Relaxed structures from a DFT study of the aqueous cleavage of the Si-O bond of Si(OSiH3)(OH)F-OSiH3 (a cluster model of SiO2) by HO2⁻ (keeping its O-O bond); 3 further explicit waters

They can include metastable forms and fragments. Learned potentials proposed many of the starting structures.

The reactants' complex (1 F, 14 H, 8 O and 3 Si atoms, charge -1, singlet), relaxed in B3LYP-D4 in a continuum of water:
26
pbc="F F F"
O -1.231 -0.404 -0.004
Si -0.72 0.62 1.083
F -1.974 1.337 1.826
O 0.139 1.869 0.484
Si 1.639 2.508 0.27
O 0.141 -0.051 2.295
Si 0.827 -1.416 2.906
O 0.677 -2.011 -0.786
O 1.755 -1.049 -0.741
O -1.445 0.513 -2.488
O -3.455 -1.851 0.342
O 1.2 0.236 -3.05
H -0.108 -1.454 -0.476
H 2.649 1.724 1.021
H 1.977 2.503 -1.173
H 1.63 3.906 0.763
H 0.05 -2.611 2.5
H 0.829 -1.304 4.383
H 2.221 -1.541 2.42
H -1.42 0.158 -1.552
H 1.584 1.126 -3.038
H -1.997 -0.11 -2.984
H -2.637 -1.294 0.223
H -4.189 -1.222 0.286
H 0.226 0.374 -2.912
H 1.632 -0.555 -1.598

The products' complex (1 F, 14 H, 8 O and 3 Si atoms, charge -1, singlet), relaxed in B3LYP-D4 in a continuum of water:
26
pbc="F F F"
O -0.882 1.031 -0.97
Si -1.616 1.251 0.401
F -2.897 2.228 0.254
O -2.17 -0.107 1.103
Si -1.803 -1.319 2.159
O 0.287 -1.186 -1.356
Si -0.617 -2.517 -1.701
O -0.746 2.127 1.55
O 0.287 1.244 2.076
O 1.083 2.657 -1.684
O 2.38 1.724 0.559
O 2.708 -0.914 -0.168
H -0.192 -0.284 -1.214
H -0.509 -1.947 1.807
H -2.885 -2.325 2.07
H -1.739 -0.788 3.542
H 0.278 -3.695 -1.615
H -1.739 -2.681 -0.74
H -1.195 -2.442 -3.069
H 1.092 1.478 1.508
H 0.771 3.572 -1.622
H 0.29 2.091 -1.449
H 1.998 2.142 -0.251
H 2.582 0.796 0.283
H 3.387 -1.064 -0.844
H 1.846 -1.072 -0.629

An intermediate (1 F, 14 H, 8 O and 3 Si atoms, charge -1, singlet), relaxed in B3LYP-D4 in a continuum of water:
26
pbc="F F F"
O 1.045 1.268 -2.534
Si 0.09 0.963 -1.195
F 0.072 2.666 -0.875
O 0.84 0.651 0.26
Si 1.363 1.573 1.512
O -1.579 0.936 -1.242
Si -2.753 2.027 -0.885
O -0.04 -0.803 -1.574
O 1.251 -1.43 -1.767
O 0.038 -2.285 2.27
O 2.23 -2.27 0.634
O -1.587 -2.217 0.094
H 1.339 0.457 -2.974
H 0.245 2.309 2.154
H 1.958 0.653 2.513
H 2.402 2.546 1.089
H -2.749 3.172 -1.829
H -2.622 2.539 0.502
H -4.053 1.321 -1.008
H 1.553 -1.667 -0.847
H -0.093 -1.459 2.76
H -0.616 -2.251 1.524
H 1.493 -2.241 1.295
H 2.885 -1.637 0.962
H -1.02 -1.721 -0.558
H -1.692 -3.104 -0.281

A reactant or product on its own (1 F, 5 H, 4 O and 2 Si atoms, singlet), relaxed in B3LYP-D4 in a continuum of water:
12
pbc="F F F"
O 0.332 -1.179 1.882
O -0.801 -0.278 1.728
Si -0.365 0.921 0.659
O -1.626 1.914 0.528
F 0.9 1.676 1.29
O 0.029 0.358 -0.778
Si 0.729 -0.734 -1.809
H -0.037 -2.015 1.539
H -1.932 2.449 1.277
H 0.389 -0.318 -3.186
H 2.195 -0.715 -1.606
H 0.187 -2.081 -1.524
